Computed values

Within PBEsol + harmonic transition-state theory on rescaled r²SCAN geometries and vibrations, interstitial sulfur (S_i) diffusion in cubic W in Pm-3n, No. 223 (exposed to H2S and H2 at 1 bar each, extrapolated from infinite dilution, ignoring compound formation) (remark: not checked against measurements) is found to have a log₁₀ of the permeability Φ (atoms m⁻¹ s⁻¹) at 100 °C of -42.2, a log₁₀ of the permeability Φ (atoms m⁻¹ s⁻¹) at 400 °C of -14.6 and a log₁₀ of the permeability Φ (atoms m⁻¹ s⁻¹) at 800 °C of -1.7.

Within rev-vdW-DF2//r²SCAN+rVV10, the reaction H* + H* → H2(g) (recombinative desorption) at two bonded surface atoms (Ga-H and Sb-H) on otherwise clean (110)-oriented GaAs surface (1.35 nm² supercell) (remark: not checked against measurements) is found to have a reaction energy ΔE_r to the isolated products of -0.27 eV, a reaction energy, final state = products on the surface before desorption of -0.32 eV and a desorption energy of the gaseous product of 0.04 eV.

A C atom (bonded to H and 2 C, and to Cu of the surface; one of 3 alike) of intact adsorbed (1,3-cyclohexadiene)(methylcyclopentadienyl)iridium on pristine copper (111) substrate (coverage 0.67 × 10¹⁴ cm⁻²) was studied in PBEsol ΔSCF on r²SCAN+rVV10 geometries (remark: not checked against measurements; partly dissociated, with a bond stretched by over 18%), where its core-level C 1s binding-energy shift (relative to C bonded to H, 2 C and Ir in gaseous Ir(MeCp)(chd), a mean over 3 such atoms, after adding the adsorbate-free surface's work function) equals -1.24 eV.

An O atom (bonded to 1 In and 2 Ga; 2.58 Å from the defect) at an O vacancy holding two H (charge +2; as one H on metal and a hydroxyl; the missing O was bonded to 3 Ga; nearest metals Ga at 1.9 Å, Ga at 2.0 Å, Ga at 2.4 Å, In at 3.3 Å and Ga at 3.3 Å) in a-InGaO (In:Ga = 1:1) was studied in r2SCAN (remark: not checked against measurements; a learned potential made the glass; without the cell's charged background, about 0.2 eV higher per unit of positive charge; with the core hole its sign may differ), where its initial-state O 1s core-level shift (CLS) from the mean O binding energy in the defect-free film equals 0.63 eV and its initial-state ΔBE(O 1s) vs. the same atom without the defect equals 0.13 eV.

Within ωB97X-D3(BJ), the gas-phase protolysis Ti(CH3)2Cp2 + HCOOH → Ti(HCOO)(CH3)2Cp + CpH is found to have a change in entropy from reactants to products at 298 K and 1 bar of 23.6 J/(mol K) and a ΔZPE of reaction of -9.7 kJ/mol.

Y at the Σ7 (21-30)[0001] symmetric tilt grain boundary in hcp Ru (one solute atom per 0.61 nm²) was studied in r2SCAN (remark: not checked against measurements; the host has moments that may be an artifact), where its free-surface segregation energy, ΔE_seg^FS, relative to substitutional solute in bulk Ru, for the lowest-energy site on either fracture surface (negative = segregation favored) equals -4.14 eV.

Within PBEsol on HSE06 geometries, a palladium atom occupying a germanium lattice site (PdGe) in rutile GeO2 (charge -1, spin 1/2, about C2h symmetry, nucleus: Ge with 6 O at 1.87 to 1.92 Å, 3.42 Å from the atom with the most spin, mean of 2 alike) (remark: the isotropic part lacks core polarization) is found to have an isotropic ⁷³Ge hyperfine constant of -3.60 MHz and a uniaxial part (A∥ − A_iso)/2 of the Ge-73 hyperfine tensor of -0.08 MHz.

Within HSE06, Ca on Ti's site in tetragonal PbTiO3 in P4mm (remark: a further charge may be stable) is found to have a highest stable charge q of 0.00 e and a lower limit of the stable charge states of -2 e.